{"compound": "LiLuSn", "space_group": "P6_3mc", "system": "r²SCAN geometry", "method": "LAK + Boltzmann transport with a constant relaxation time", "remark": "the same calculation in r2SCAN missed its lab check on Hall coefficients for a constant mean free path; a component's sign depends on the scattering that is assumed", "ordinary weak-field Hall coefficient at 295 K (negative if electron-like) (field along a) [×10⁻¹⁰ m³/C]": 1.25, "ordinary weak-field Hall coefficient at 295 K (negative if electron-like) (field along c) [×10⁻¹⁰ m³/C]": 13.1, "ordinary weak-field Hall coefficient at 295 K (negative if electron-like) (averaged over directions) [×10⁻¹⁰ m³/C]": 5.20}